C3HfNbTi (space group I4mm)
functional: PET-OMAD-S (machine-learned potential)
G_VRH: 167.8 GPa
isotropic Young's modulus in the Voigt–Reuss–Hill (VRH) scheme: 412.1 GPa
elastic stiffness coefficient c11: 468.2 GPa
elastic stiffness coefficient c12: 190.5 GPa
elastic stiffness coefficient c13: 98.76 GPa
elastic stiffness coefficient c33: 561.7 GPa